{"formula": "F2 Mn1 O6 S2", "sg": "P3̄, #147", "xc": "r2SCAN+U+rVV10", "energy above hull (E_hull) [meV/atom]": 0.0, "crystal density [g/cm³]": 2.79, "expt.": "F2 Mn1 O6 S2 (phase not stated): density = 2.64 g/cm³ (powder, 296 K, displacement in CCl4)"}
{"formula": "C4N4S4Cl2", "sg": "Pbca", "xc": "r2SCAN+rVV10", "energy above hull (E_hull) [meV/atom]": 308, "E_coh [eV per atom]": 4.42, "crystal density [g/cm³]": 2.13}